Calculated properties

PBEsol on rescaled r²SCAN geometries run on nickel disilicide (NiSi2) [Fm-3m, No. 225], freestanding 1.24-nm-thick (111)-oriented thin film, 12-atomic-layer slab, both surfaces Si-terminated, unrelaxed spacing of 0.78 Å to the subsurface Ni layer, ordered N adlayer (8 atoms/nm²) on the top surface, T = 300 K, transport along [10-1] (remark: not checked against measurements) finished: Sharvin conductance per unit width with E_F shifted by -0.2 eV = 5.96 G₀/nm, Sharvin conductance per unit width with E_F shifted by -0.1 eV = 5.82 G₀/nm, Sharvin conductance per unit width with E_F shifted by +0.1 eV = 6.05 G₀/nm, Sharvin conductance per unit width with E_F shifted by +0.2 eV = 7.09 G₀/nm
CCSD(T)//ωB97X-D3(BJ) run on gaseous Nb(NtBu)Br, name: bromo(tert-butylimido)niobium (remark: not checked against measurements) finished: first vertical ionization energy = 6.87 eV, adiabatic ionisation energy = 6.72 eV, EA_v = 1.11 eV, adiabatic EA = 1.54 eV, vertical electron detachment energy of the anion = 1.77 eV